Task: estimate the r2SCAN with HSE06 band edges result for chlorine in an interstitial position (Cl_i) in rutile magnesium fluoride (remark: a lower state may be missing; the guest may have taken a host atom's site; a charge may not be stable; a further charge may be stable; the carriers may be the host's own).
Answer: highest thermodynamically stable charge state 3 e

Task: estimate the RPBE on r2SCAN geometries result for W at an Ti site in a-TiN (mean of the per-site values) (remark: not checked against measurements; a learned potential made the glass).
Answer: substitutional formation energy referenced to bulk W and bulk Ti 2.50 eV

Q: What does r2SCAN+rVV10 give for an m-ZrO2 (001) slab in vacuum (P21/c, 6 cation layers) (εxx = εyy = -1.5%, clean slab) (remark: not checked against measurements)?
A: The ⟨M–O⟩ bond length of 2-coordinated surface O atoms is 2.03 Å, the average Bader charge on surface O atoms bonded to 2 cations is -1.27 e, the ⟨M–O⟩ bond length of 3-coordinated surface O atoms is 2.07 Å, the average Bader charge on surface O atoms bonded to 3 cations is -1.29 e, the ⟨M–O⟩ bond length of 4-coordinated surface O atoms is 2.24 Å and the average Bader charge on surface O atoms bonded to 4 cations is -1.37 e.

Q: What does LAK + Boltzmann transport give for fcc Rh(111) surface with one Ru adatom per surface cell (simulation cell covering 100 Å² of surface) (remark: the same calculation in r2SCAN missed its lab check)?
A: The non-specularity 1 − p of electron scattering (0 if specular) is 0.870, the surface-scattering contribution to the resistivity–thickness product per surface, thick-film limit is 4.50 μΩ cm nm, the effective diffuse-scattering area per defect is 21.5 Å² and the ρt (defective) − ρt (clean), scaled to an areal defect density of 1 nm⁻² is 1.11 μΩ cm nm.